Calculated properties

Crystal & Symmetry & System & Theory & Remark & Result \\
\hline
SrCaCl4 & P4/mmm & 1 + 1 superlattice & PET-MAD-S 1.6 (machine-learned potential) & - & ΔHf -2.79 eV atom⁻¹ \\
Li2Cu & I4/mmm & on the lattice of Ag2Cu & DFT-HSE06 & - & calculated band gap 0.00 eV \\
monoclinic Al₂CuAg₃ & No. 6 & - & DFT-PBEsol & without LO-TO splitting & highest Γ-point phonon frequency 289 1/cm \\
trigonal GaAl₃AsBi₃ & No. 156 & - & DFT (LDA) & - & bulk modulus K 51 GPa \\
hexagonal AlMo₂NbC₂ & No. 194 & - & DFT (LDA) & - & electronic DOS in a window of about ±0.4 eV centered on the Fermi energy 0.528 states/eV per atom \\
trigonal TiZrS₂Se₂ & No. 156 & - & r2SCAN+rVV10 & without LO-TO splitting & highest Γ-point phonon frequency 348 1/cm \\
orthorhombic Al₂BaSe₂Te₂ & No. 66 & -1% uniaxial deformation along [100] & DFT-PBEsol & - & static k value 10.3 \\
monoclinic Sn₂Cd₂PSb₃ & No. 5 & - & DFT-HSE06 & - & electron effective mass m* 0.03 m0 \\
tetragonal Zn₃LaSi & No. 107 & cell parameters taken from LaZn₃Al & WC & - & calculated band gap 0.00 eV \\
TaPtNi2 & I4/mmm & - & DFT-HSE06 & - & calculated band gap 0.00 eV \\
HfCuSiP & P4/nmm & - & DFT-r2SCAN & - & electronic DOS in a window of about ±0.2 eV centered on the Fermi energy 0.156 states/eV per atom \\
tetragonal Li₂RbF₃ & No. 139 & - & DFT-HSE06 & - & calculated band gap 9.48 eV \\
L12 CuAu₃ & - & -3% uniaxial deformation along [111] & WC & - & σ (uniaxial, tension positive) -3.783 GPa \\
cubic AgCu₃Br₄ & No. 215 & - & DFT-PBEsol & - & reciprocal of the direction-averaged inverse hole effective mass 0.367 m0; VRH shear modulus G 7.77 GPa; Young's modulus (Voigt–Reuss–Hill average) 22.15 GPa; ω_max(Γ) of the simulation cell 169.4 1/cm; mixing energy relative to CuBr and AgBr in the F4̄3m structure 8.464 meV/atom; isotropic Poisson ratio (VRH) 0.425 \\
W4Se5Te3 & P3m1 & - & r2SCAN+rVV10 & - & unit-cell parameter a 3.384 angstrom; c 27.13 angstrom; D_calc 9.337 g/cm^3; mean NN distance 2.598 angstrom; distance from tungsten to the closest atom in its first coordination shell 2.540 angstrom; longest W bond length in the first coordination shell 2.706 angstrom \\
rhombohedral Pb₃SrS₄ & No. 166 & under uniaxial strain of +1% in the [11̄00] direction, other dimensions fixed & DFT-r2SCAN & doubtful & mean electronic dielectric constant ε∞ 9.076; direction-averaged n(0) 3.013 \\
tetragonal InSrBa₂O & No. 123 & - & DFT (LDA) & - & electronic DOS in a window of about ±0.2 eV centered on the Fermi energy 0.728 states/eV per atom \\
cubic CoV & No. 221 & - & MACE-MPA-0 (machine-learned potential) & without LO-TO splitting & highest Γ-point phonon frequency 173 1/cm \\
Ir2CoNi & C2/m & -0.75% uniaxial strain along [100] & DFT-HSE06 & - & magnetic moment per atom 1.08 Bohr magnetons per atom \\
hexagonal strontium monoaluminate & No. 182 & cell parameters taken from BaAl₂O₄ & DFT-HSE06 & without LO-TO splitting & highest Γ-point phonon frequency 972 1/cm \\
orthorhombic Zn₃S₂Te & No. 44 & - & PET-OMAD-S (machine-learned potential) & without LO-TO splitting & highest Γ-point phonon frequency 317 1/cm \\
rhombohedral FeNaS₃ & No. 148 & +2% (0001) biaxial strain & WC & - & cell volume per atom 19.2 Å^3/atom \\
tetragonal AlCu₂Pt₂ & No. 139 & - & DFT-r2SCAN & - & min. optical phonon freq. at Γ (imag. as negative) 76.61 1/cm \\
tetragonal GaZn₂Lu₃ & No. 123 & - & HSEsol & - & calculated band gap 0.00 eV \\
monoclinic SnF₃ & No. 12 & - & rVV10 & - & min. optical phonon freq. at Γ (imag. as negative) 47.03 1/cm \\
tetragonal Ir₂HfLa & No. 123 & - & PET-OMat-S (machine-learned potential) & - & ΔHf -0.78 eV atom⁻¹ \\
CsKCa2As2 & P4mm & - & DFT-PBEsol & - & ΔHf -0.86 eV atom⁻¹ \\
monoclinic Pb₂Ge₃Si₃ & No. 6 & - & PET-OMAD-S (machine-learned potential) & - & bulk modulus K 56 GPa \\
tetragonal GaAu₂MgBa & No. 119 & - & DFT-r2SCAN & - & electronic DOS in a window of about ±0.2 eV centered on the Fermi energy 0.507 states/eV per atom; isotropically averaged Drude plasma energy 4.611 eV; basal-plane Drude plasma energy ħω_p 5.141 eV; bare c-axis plasma frequency ωp,c 3.304 eV; ρ × λ (directional average) 15.87 10⁻¹⁶ Ω m²; (ρλ)_ab 12.76 10⁻¹⁶ Ω m² \\
monoclinic InAg₅F₈ & No. 12 & - & DFT-PBEsol & - & ΔHf -1.30 eV atom⁻¹ \\
cubic ZnBa₂SeO₆ & No. 225 & -1.2% (001) biaxial strain & vdW-DF3-opt1 & - & strain energy per atom 1.716 meV/atom; direction-averaged in-plane stress σip (positive for tension) -1.822 GPa \\
tetragonal GaZnRh₄Sc₂ & No. 123 & - & DFT-PBEsol & without LO-TO splitting & highest Γ-point phonon frequency 300 1/cm \\